Computed values

Within r2SCAN, Y on the Hf site neighboring N on the O site in ferroelectric orthorhombic HfO2 (charge +2, at a 3-fold site of O, C1 symmetry, atom: the defect's N, with 2 O and 2 Hf as neighbours) is found to have a maximum eigenvalue of the atom's 3×3 on-site Hessian block (all other atoms frozen) of 33.9 eV/Å², a middle eigenvalue of the on-site force-constant matrix with all other atoms held fixed of 17.4 eV/Å² and a lowest eigenvalue of the single-atom Hessian (all other atoms frozen) of 15.1 eV/Å².